Computed values

At the vdW-DF2 level, tetragonal Yb4Bi2O (I4/mmm) shows a bulk elastic modulus of 46 GPa.

According to PBEsol, cubic CaTcF6 (Fm-3m) has a computed bandgap energy of 0.00 eV.

At the MACE-MPA-0 (machine-learned potential) level, tetragonal YbMnIn5 (P4/mmm) shows a ΔH_f of -0.17 eV atom⁻¹.

According to BEEF-vdW, orthorhombic RhNiAgRu3 (Amm2) has a ΔH_f of 0.48 eV atom⁻¹.

According to PBEsol, tetragonal Ti6CoCu (I4/mmm) (remark: without LO-TO splitting) has a highest Γ-point phonon frequency of 293 cm⁻¹.

At the LDA level, hexagonal lanthanum yttriate (P-6m2) (under biaxial strain of +0.8% in the (0001) plane) shows a reciprocal of the direction-averaged inverse hole effective mass of 1.544 m₀, a strain energy of 1.535 meV/atom and an average in-plane normal stress (+ tensile, − compressive) of 1.708 GPa.

According to PBEsol, triclinic La4Ni3PtO10 (P-1) (remark: doubtful) has a ΔH_f of -2.22 eV atom⁻¹.

According to PET-OMat-S (machine-learned potential), Na3PS4 (Pmn21) has a ΔH_f of -0.86 eV atom⁻¹.

At the PBEsol level, MnBi2O6 (P-31m) shows a volume of 12.4 A^3/atom.

At the HSE06 level, AgCu2AsSe4 (I-42m) (remark: doubtful) shows a computed lowest direct bandgap of 0.595 eV.

According to RPA@r2SCAN, monoclinic As2TeSeBr2 (Pm) has a ΔH_f of -0.27 eV atom⁻¹.

At the r²SCAN level, orthorhombic Al2B4N3As3 (Amm2) (with the lattice vectors of Ga2B4N3As3) shows an average electron effective mass of 0.47 m₀.